Computed values

a-InGaZnO4 cooled at a rate of 3 × 10¹² K/s, Zn atom (bonded to 4 O; 2.90 Å from the defect) at an O vacancy holding two H (charge +2; as one H on metal and a hydroxyl; the missing O was bonded to 1 In, 1 Ga and 1 Zn; nearest metals In at 2.0 Å, Ga at 2.0 Å, Zn at 2.5 Å, Zn at 2.9 Å and Ga at 2.9 Å) by LAK on r²SCAN geometries (remark: such values missed their lab check; a learned potential made the glass) -> ⁶⁷Zn quadrupole coupling C_Q (eQV_zz/h) 26.0 MHz
amorphous In-Ga-Zn oxide (In:Ga:Zn = 1:1:4), Zn atom (bonded to 5 O at 2.02 to 2.33 Å), defect-free, quenched sample 1 by HSE06 on r²SCAN geometries (remark: such values missed their lab check; a learned potential made the glass) -> ⁶⁷Zn quadrupole coupling C_Q (eQV_zz/h) 8.4 MHz